Compound & Case & Method & Shortest Co-Si distance from the solute [Å] & Shortest Co-Ni distance from the solute [Å] & Bader charge of the Co solute [e] & Hirshfeld magnetic moment of the Co solute [μB] & Voronoi volume of the Co solute [Å³] \\
\hline
Co_Si at the Σ11 (113)[1-10] symmetric tilt grain boundary in CaF2-type NiSi2 & most stable solute configuration, Γ = 1/0.72 atoms/nm² & r²SCAN & 2.26 & 2.51 & 0.12 & 1.31 & 14.0 \\